{"compound": "Ni₉Y₂Zr", "space_group": "#166", "method": "r2SCAN", "m(Y) [μ_B]": -0.04, "m(Zr) [μ_B]": -0.10}
{"compound": "MnO₉P₃", "space_group": "#9", "method": "r2SCAN+U", "m(Mn) [μ_B]": 3.35}
{"compound": "Br₆Cs₂LiMn", "space_group": "#164", "method": "r2SCAN+U+rVV10", "m(Mn) [μ_B]": 4.16, "m(Br) [μ_B]": -0.05}
{"compound": "Sr2MgTcO6", "space_group": "Fm-3m", "method": "r2SCAN", "m(Tc) [μ_B]": 0.58}
{"compound": "FePt3Zn2", "space_group": "P4/mmm", "method": "r2SCAN", "m(Fe) [μ_B]": 3.41}
{"compound": "Na₄Pu₃S₈V", "space_group": "#166", "method": "r2SCAN", "m(Pu) [μ_B]": 4.57, "m(V) [μ_B]": 2.36}
{"compound": "Al₂Co", "space_group": "#139", "method": "r2SCAN", "m(Co) [μ_B]": 1.10}
{"compound": "Cu₃MoS₄", "space_group": "#215", "method": "r2SCAN", "m(Cu) [μ_B]": 0.04, "m(Mo) [μ_B]": 0.54}